Simulation summary

PET-OMAD-S+D3(BJ) (machine-learned potential) gives MgZn<sub>3</sub>Se<sub>3</sub>Te in P3m1, #156 a shear modulus (Hill average) of 19.75 GPa, a Young's modulus (Hill average) of 53.18 GPa, an elastic constant C11 of 87.73 GPa, an elastic constant C12 of 47.14 GPa, an elastic constant C13 of 36.48 GPa and an elastic constant C33 of 104.5 GPa.